Simulation summary

crystal & symmetry & theory & result \\
\hline
YRu6P4 & No. 187 & PET-OMAD-S (machine-learned potential) & shear modulus (Hill average) 101.4 GPa; Young's modulus (Hill average) 266.1 GPa; elastic constant C11 397.6 GPa; elastic constant C12 146.8 GPa; elastic constant C13 178.9 GPa; elastic constant C33 321.8 GPa \\
Al3BP4 & Cm & r²SCAN & shear modulus (Hill average) 60.87 GPa; Young's modulus (Hill average) 151.6 GPa; highest zone-centre vibration of the computed cell 597.4 cm⁻¹; energy of mixing from BP and AlP in the P63mc structure 196.5 meV/atom; Poisson's ratio (Hill average) 0.245; Vickers hardness (empirical estimate) 9.191 GPa \\
Sc2In2AlN5 & No. 160 & MACE-MPA-0 (machine-learned potential) & shear modulus (Hill average) 103.8 GPa; Young's modulus (Hill average) 263.3 GPa; elastic constant C11 368.5 GPa; elastic constant C12 138.7 GPa; elastic constant C13 92.36 GPa; elastic constant C33 330.0 GPa \\
Sc2GaN3 & No. 11 & GGA-PBEsol & shear modulus (Hill average) 117.7 GPa; Young's modulus (Hill average) 298.1 GPa; Poisson's ratio (Hill average) 0.266; longitudinal speed of sound in a polycrystal 8.394 km/s; transverse speed of sound in a polycrystal 4.738 km/s \\
LaPd2Ga & No. 166 & MACE-MPA-0 (machine-learned potential) & shear modulus (Hill average) 26.57 GPa; Young's modulus (Hill average) 71.53 GPa; elastic constant C11 126.1 GPa; elastic constant C12 63.32 GPa; elastic constant C13 55.49 GPa; elastic constant C33 102.2 GPa \\
CdZnSi2P4 & I-4 & SevenNet-l3i5 (machine-learned potential) & shear modulus (Hill average) 32.68 GPa; Young's modulus (Hill average) 85.79 GPa; elastic constant C11 105.0 GPa; elastic constant C12 60.49 GPa; elastic constant C13 62.22 GPa; elastic constant C33 105.9 GPa \\
PbSn4Se5 & No. 12 & GGA-PBEsol & shear modulus (Hill average) 31.70 GPa; Young's modulus (Hill average) 79.78 GPa; Poisson's ratio (Hill average) 0.258; longitudinal speed of sound in a polycrystal 3.812 km/s; transverse speed of sound in a polycrystal 2.176 km/s; elastic Debye temperature 240.8 K \\
HgZn5S6 & No. 21 & PET-MAD-S 1.6 (machine-learned potential) & shear modulus (Hill average) 28.52 GPa; Young's modulus (Hill average) 75.48 GPa; Poisson's ratio (Hill average) 0.323; longitudinal speed of sound in a polycrystal 4.749 km/s; transverse speed of sound in a polycrystal 2.426 km/s; elastic Debye temperature 295.4 K \\
LaZrSbO6 & No. 149 & GGA-PBEsol & shear modulus (Hill average) 53.16 GPa; Young's modulus (Hill average) 140.9 GPa; elastic constant C11 246.3 GPa; elastic constant C12 126.7 GPa; elastic constant C13 94.03 GPa \\
MgCdHgZnTe4 & No. 6 & PET-MAD-S 1.6 (machine-learned potential) & shear modulus (Hill average) 15.10 GPa; Young's modulus (Hill average) 40.24 GPa; highest zone-centre vibration of the computed cell 254.8 cm⁻¹; energy of mixing from MgCd2ZnTe4 and MgHg2ZnTe4 in the Pmm2 structure 0.321 meV/atom; Poisson's ratio (Hill average) 0.332; longitudinal speed of sound in a polycrystal 3.240 km/s \\
Pd3Au3Cu3InSn2 & No. 2 & PET-MAD-S 1.6 (machine-learned potential) & shear modulus (Hill average) 31.16 GPa; Young's modulus (Hill average) 86.06 GPa; highest zone-centre vibration of the computed cell 190.3 cm⁻¹; energy of mixing from PdAuCuIn and PdAuCuSn in the Pmmm structure 1.644 meV/atom; Poisson's ratio (Hill average) 0.381; longitudinal speed of sound in a polycrystal 3.617 km/s \\
NbPtSi & No. 129 & MACE-MPA-0 (machine-learned potential) & shear modulus (Hill average) 74.77 GPa; Young's modulus (Hill average) 201.9 GPa; elastic constant C11 275.2 GPa; elastic constant C12 212.6 GPa; elastic constant C13 178.2 GPa; elastic constant C33 336.1 GPa \\